Computed values

VMo₅Al₂ (P-4m2, no. 115) by r²SCAN → ε2^inter(3 eV) 24, ε2^inter(5 eV) 12
TiTaRh (Cmcm, no. 63) by r²SCAN → ε2^inter(3 eV) 20, ε2^inter(5 eV) 11
Sc₂PtGa₈ (P4/mmm, no. 123) by r²SCAN → ε2^inter(3 eV) 16, ε2^inter(5 eV) 8.0
Ir2InGa2 (P4/mbm) by r²SCAN → ε2^inter(0.5 eV) 90, ε2^inter(0.75 eV) 51, ε2^inter(1 eV) 38, ε2^inter(1.25 eV) 24, ε2^inter(1.5 eV) 16, ε2^inter(2 eV) 15
CuGaAl₄ (C2/m, no. 12) by r²SCAN → ε2^inter(0.5 eV) 152, ε2^inter(0.75 eV) 82, ε2^inter(1 eV) 73, ε2^inter(1.25 eV) 47, ε2^inter(1.5 eV) 35, ε2^inter(2 eV) 29
Sc₃Pt₂Si₄ (C2/m, no. 12) by r²SCAN → ε2^inter(0.5 eV) 68, ε2^inter(0.75 eV) 45, ε2^inter(1 eV) 30, ε2^inter(1.25 eV) 24, ε2^inter(1.5 eV) 23, ε2^inter(2 eV) 22
LaRhIrGe2 (P4/nmm) by r²SCAN → ε2^inter(3 eV) 12, ε2^inter(5 eV) 9.6
PdRhTe₄ (P2/m, no. 10) by r2SCAN+rVV10 → ε2^inter(0.5 eV) 36, ε2^inter(0.75 eV) 48, ε2^inter(1 eV) 41, ε2^inter(1.25 eV) 30, ε2^inter(1.5 eV) 29, ε2^inter(2 eV) 26
YPt₂Zn (Pnma, no. 62) by r²SCAN → ε2^inter(3 eV) 15, ε2^inter(5 eV) 6.4
Ca₂GaSi₂ (C2/m, no. 12) by r²SCAN → ε2^inter(3 eV) 14, ε2^inter(5 eV) 7.6
YAg₂Zn (Cmcm, no. 63) by r²SCAN → ε2^inter(3 eV) 4.0, ε2^inter(5 eV) 6.3
La₈Zn₂Ga (C2/m, no. 12) by r²SCAN → ε2^inter(0.5 eV) 86, ε2^inter(0.75 eV) 68, ε2^inter(1 eV) 55, ε2^inter(1.25 eV) 45, ε2^inter(1.5 eV) 36, ε2^inter(2 eV) 24